Computed values

When Pd4Pt5Cu (P4/mmm) is calculated with r2SCAN meta-GGA, the n(Pd 4d) per atom summed over filled states is 9.2, the occupied Pd 4d band center relative to the Fermi level is -2.81 eV, the n(Pt 5d) per atom summed over filled states is 9.0, the occupied Pt 5d band center relative to the Fermi level is -3.12 eV, the n(Cu 3d) per atom summed over filled states is 9.7 and the occupied Cu 3d band center relative to the Fermi level is -2.42 eV.
We ran r2SCAN meta-GGA on ScZr2TiN4 (P2/m) and found that its worst-axis resistivity scaling figure of merit ρ0 × λ is 10.3 ×10⁻¹⁶ Ω m².
We ran r2SCAN meta-GGA on NaTl(SeO4)2 (C2/m) and found that its valence-band separation Ev1 − Ev2 is 0.17 eV.
We ran r2SCAN meta-GGA on SrInIO6 (P-31c) and found that its valence-band hole effective mass within the ab plane is 9.0 m_e and its hole effective mass along c is 5.9 m_e.
We ran r2SCAN meta-GGA on KCuPd2F8 (P-1) and found that its hole effective mass along [1−10] is 1.3 m_e and its m*h (3° off [110]) is 40 m_e.
When dicalcium silicate (Ca2SiO4) (C2/c) is calculated with r2SCAN shifted to the HSE06 gap, the long-wavelength index of refraction is 1.68, the ion-clamped dielectric constant is 2.81, the index of refraction at 589 nm is 1.69, the double refraction at long wavelengths is 0.016, the optical birefringence at 589 nm is 0.016 and the Vd is 58. As measured, Ca2SiO4 (larnite, P21/c) has a size of the birefringence of 0.023 (at 589 nm). As measured, Ca2SiO4 (β (larnite), P21/c) has a refractive index of 1.715 (at 589 nm).
We ran r2SCAN meta-GGA on Ba5Ag4Zn (P4/mmm) and found that its ratio of absorption cross-section to particle volume for a small sphere suspended in water at wavelengths of 400 to 700 nm is 23 μm²/μm³ and its ratio of absorption cross-section to particle volume for a small sphere suspended in water at wavelengths of 700 to 1350 nm is 16 μm²/μm³.
When Ta4W3Rh (Pmmm) is calculated with r2SCAN meta-GGA (remark: metallic, and in good metals electrons carry most of the heat), the Pugh's ratio B/G is 2.52, the speed of longitudinal sound waves is 4.78 km/s, the vt is 2.44 km/s, the average sound velocity is 2.73 km/s, the Debye temperature (ΘD) is 319 K and the minimum lattice thermal conductivity κ_min is 0.83 W/mK.
When Ca4La2As3O2 (I4/mmm) is calculated with r2SCAN meta-GGA, the ratio of absorption cross-section to particle volume for a small sphere suspended in water at wavelengths of 400 to 700 nm is 6.7 μm²/μm³ and the ratio of absorption cross-section to particle volume for a small sphere suspended in water at wavelengths of 700 to 1350 nm is 3.0 μm²/μm³.
We ran r2SCAN+rVV10 on Tm2(C2O4)3·6H2O (P-1) and found that its effective mass of electrons at an angle of 6° to [1−10] is 3.8 m_e, its effective mass of electrons at an angle of 10° to [110] is 7.2 m_e and its me* at 3° from the ab-plane normal is 22 m_e.
When Zn2GaCr3Se8 (R-3m) is calculated with r2SCAN meta-GGA, the net magnetization is 0.00 μ_B/atom.
When Rb2CdSnTe4 (I-42m) is calculated with r2SCAN+rVV10, the 11 component of the elastic stiffness tensor in Voigt notation is 34.1 GPa, the 12 component of the elastic stiffness tensor in Voigt notation is 12.1 GPa, the 13 component of the elastic stiffness tensor in Voigt notation is 10.2 GPa, the 33 component of the elastic stiffness tensor in Voigt notation is 51.1 GPa, the 44 component of the elastic stiffness tensor in Voigt notation is 11.5 GPa and the 66 component of the elastic stiffness tensor in Voigt notation is 10.8 GPa.
When Ni3VTe4 (P-43m) is calculated with r2SCAN meta-GGA, the ⟨V_Bader⟩(Ni) is 15.4 Å^3, the ⟨V_Bader⟩(V) is 11.3 Å^3 and the ⟨V_Bader⟩(Te) is 32.2 Å^3.
We ran r2SCAN+U on Ba2MnV2O8(OH) (P21/m) and found that its modulus of rigidity (G) is 37.9 GPa, its Young's modulus of elasticity is 98.1 GPa, its Poisson ratio is 0.29, its density is 4.66 g cm⁻³, its hydrostatic bulk modulus is 78.0 GPa and its universal elastic anisotropy (AU) is 0.39.
We ran r2SCAN meta-GGA on Li7NpO6 (R3) and found that its mean atomic volume is 10.1 Å³ per atom.
When Ba2YInTe5 (Cmc21) is calculated with r2SCAN+rVV10 shifted to the HSE06 gap, the calculated absorption edge offset above Eg is 0.13 eV, the direct absorption onset at α = 10 μm⁻¹ is 2.61 eV, the α at 589 nm (direct transitions only) is 4.5 per μm and the ideal PCE at 0.5 μm absorber thickness (direct transitions only) is 27.9 %.